First-principles data

TlMgF₅ (C2/c, No. 15)
functional: r²SCAN
Mg–F nearest-neighbor distance: 1.96 Å
Tl–F nearest-neighbor distance: 2.07 Å

In₅Cl₉ (R3̄c, No. 167)
functional: r²SCAN+rVV10
linear pressure coefficient of Eg: -134 meV/GPa
calculated V(dE_g/dV): 2.67 eV
calculated hydrostatic deformation potential of the lowest direct gap (dE/d ln V): 2.54 eV
inverse volume compressibility: 20.0 GPa

La₃Au₃Sb₄ (I4̄3d, No. 220)
functional: r²SCAN+rVV10
energy separation ΔE to the next valence band: 0.00 eV

Ta₅Nb₄V (P4/mmm, No. 123)
functional: r²SCAN
relative change in magnetic moment per unit volumetric strain, (dM/M)/(dV/V): 4.87
inverse volume compressibility: 177 GPa